Calculations on HfZr2Se3Te3 (P3m1) with HSEsol yield a calculated band gap of 0.0 eV.